SrBi2 in P21/m; r2SCAN+rVV10; total magnetic moment per atom 0.00 μ_B/atom
AgAlTe2 in I-42d; r2SCAN+rVV10; total magnetic moment per atom 0.00 μ_B/atom